Calculated properties

TPSS run on CSi₇ (space group P4̄3m) finished: calculated band gap = 0.00 eV